Al2 Ga2 In3 N7 (space group I-4m2) by DFT (r2SCAN) → volume 12.7 Å³ per atom
CaPt3P (space group I4mm) by MACE-MPA-0 (machine-learned potential) → formation energy -0.87 eV per atom
Ga4Al3P4As3 (space group R3m) by DFT-LDA → hole mass (harmonic mean over directions) 0.221 m_e
Se2 Sn1 Te2 Zn2 (space group P2), at 6 GPa by HISS (remark: doubtful: the k-points may have missed a band edge, or a crossing of bands) → computed band gap 0.82 eV
Cu2 S1 Te1 (space group P-4m2), +0.8% isotropic strain within the (100) plane by DFT (r2SCAN) → computed band gap 0.00 eV
Cs2 O8 Pb1 Se2 (space group R-3m) by DFT (PBEsol) → hole mass (harmonic mean over directions) 2.728 m_e, shear modulus (Hill average) 13.79 GPa, Young's modulus (Hill average) 36.32 GPa, elastic constant C11 54.54 GPa, elastic constant C12 32.12 GPa
Mo1 V2 (space group Fmmm) by PBEsol+DMFT → largest lasting moment of a d shell in the paramagnet 0.253 μB, largest instantaneous moment of a d shell 1.887 μB, mass enhancement of the quasiparticles 1.258
La2 Ni1 Pt1 Zn4 (space group Amm2) by SevenNet-l3i5 (machine-learned potential) → volume 20.0 Å³ per atom